Simulation summary

compound, system, method, remark, shortest W–Si bond length between adsorbate and surface [Å], shortest Cl–Si bond length between adsorbate and surface [Å], shortest O–Si bond length between adsorbate and surface [Å], longest intra-adsorbate W-Cl bond length [Å], length of the W–O bond in the adsorbed state [Å]
WOCl4_ad on the Si-terminated (112) facet of tetragonal WSi2 in the presence of 14.5 preadsorbed silicon atoms per nm², periodic surface cell of 1.24 square nanometres, rev-vdW-DF2, the surface itself rearranges; the layer rearranges into a lower form than its reference; the search may have missed a lower arrangement of the layer, 2.56, 2.23, 1.66, 2.64, 1.97